| Crystal | Space group | Case | Theory | Remark | Result |
|---|---|---|---|---|---|
| Sb$_{2}$O$_{3}$ | P6$_{3}$mc | - | DFT-r2SCAN | - | hole mass (harmonic mean over directions) 0.911 m_e |
| Ba2MoO5 | I4mm | - | DFT-HSE06 | doubtful | hole mass (harmonic mean over directions) 3.801 m_e |
| CO2 | Pbcn | at 4 GPa | r²SCAN+D4 | doubtful | hole mass (harmonic mean over directions) 2.360 m_e |
| Ba$_{4}$SrO$_{5}$ | I4/m | - | DFT-r2SCAN | - | hole mass (harmonic mean over directions) 0.998 m_e |
| LiCuSe | P6$_{3}$/mmc | - | DFT (LDA) | - | hole mass (harmonic mean over directions) 0.170 m_e |
| Rb$_{2}$ZnSnTe$_{4}$ | I$\bar{4}$2m | -1.5% uniaxial strain along [001], other dimensions held | DFT-PBEsol | - | hole mass (harmonic mean over directions) 0.646 m_e; energy relative to the unstrained cell 1.292 meV/atom; uniaxial stress, positive in tension -0.745 GPa |
| Tl$_{3}$SeO$_{4}$F | I4/mcm | +1.2% uniaxial strain along [001] | DFT-r2SCAN | - | hole mass (harmonic mean over directions) 0.868 m_e; energy relative to the unstrained cell 0.178 meV/atom; uniaxial stress, positive in tension 0.344 GPa |
| Cd$_{2}$InSbO$_{6}$ | R3 | +2.25% uniaxial strain along [0001], other dimensions held | DFT-PBEsol | - | hole mass (harmonic mean over directions) 2.060 m_e; energy relative to the unstrained cell 3.192 meV/atom; uniaxial stress, positive in tension 3.973 GPa |
| C4H6N6O3 | C2/c | at 4 GPa | r²SCAN+D3(BJ) | doubtful | hole mass (harmonic mean over directions) 3.122 m_e |
| Mg6Te5Se | C2/m | - | DFT-PBEsol | doubtful | hole mass (harmonic mean over directions) 0.550 m_e |
| B2PAs | R3m | +2.4% biaxial strain in the (10-10) plane, other dimensions held | r²SCAN-L | - | hole mass (harmonic mean over directions) 0.261 m_e; energy relative to the unstrained cell 16.97 meV/atom; mean in-plane stress, positive in tension 8.673 GPa |
| CdZn4S2Se3 | R3m | +2.4% biaxial strain in the (0001) plane, other dimensions held | DFT-r2SCAN | - | hole mass (harmonic mean over directions) 0.314 m_e; energy relative to the unstrained cell 11.44 meV/atom; mean in-plane stress, positive in tension 3.363 GPa |
| ZrSnSi$_{2}$O$_{8}$ | I$\bar{4}$ | +3% biaxial strain in the (001) plane | DFT (LDA) | doubtful | hole mass (harmonic mean over directions) 3.197 m_e |
| Ba$_{3}$Sb$_{2}$P | P$\bar{6}$2m | - | DFT-r2SCAN | - | hole mass (harmonic mean over directions) 0.639 m_e |
| MgCl2 | - | sheet, +0.5% biaxial strain in its plane | DFT (LDA) | - | hole mass (harmonic mean over directions) 0.868 m_e; energy relative to the unstrained cell 0.111 meV/atom; mean in-plane stress, positive in tension 0.262 N/m |
| NaCdI$_{3}$ | R$\bar{3}$ | - | DFT-HSE06 | doubtful | hole mass (harmonic mean over directions) 0.929 m_e |
| InAl2P2Sb | Cm | - | r²SCAN+SOC | - | hole mass (harmonic mean over directions) 0.240 m_e |
| GaB$_{3}$N$_{4}$ | Imm2 | - | r²SCAN+D3(BJ) | doubtful | hole mass (harmonic mean over directions) 0.739 m_e |
| CS$_{2}$ | Pbcn | - | BEEF-vdW | - | hole mass (harmonic mean over directions) 1.789 m_e |
| potassium sodium lanthanum fluoride K₂NaLaF₆ | I4/m | - | DFT-PBEsol | doubtful | hole mass (harmonic mean over directions) 3.905 m_e |
| Ca$_{4}$H$_{6}$BrCl | C2/m | -3% uniaxial strain along [010] | DFT-r2SCAN | - | hole mass (harmonic mean over directions) 0.277 m_e; energy relative to the unstrained cell 3.196 meV/atom; uniaxial stress, positive in tension -2.254 GPa |
| SnH$_{3}$Cl | Cmc2$_{1}$ | at 1 GPa | DFT (LDA) | - | hole mass (harmonic mean over directions) 1.354 m_e |
| TeAsBr | C2/m | - | rev-vdW-DF2 | - | hole mass (harmonic mean over directions) 0.587 m_e |
| CaCdZn2O4 | P3m1 | - | DFT-r2SCAN | - | hole mass (harmonic mean over directions) 1.673 m_e |